Simulation summary

1. monoclinic CuAl7 (C2/m): LDA density of states within about 0.2 eV of the Fermi level 0.373 states/eV per atom
2. tetragonal Sn2Ge2TeO (P4mm): MACE-MPA-0 (machine-learned potential) (remark: without LO-TO splitting) highest zone-center phonon 184 cm⁻¹
3. α-molybdenum(VI) oxide (Pnma), +5.4% shear strain between [010] and [100]: LDA hole mass (harmonic mean over directions) 1.596 m_e, energy relative to the unstrained cell 4.821 meV/atom, shear stress 2.416 GPa
4. monoclinic NaIn (C2/m): MACE-MPA-0 (machine-learned potential) formation energy -0.1 eV per atom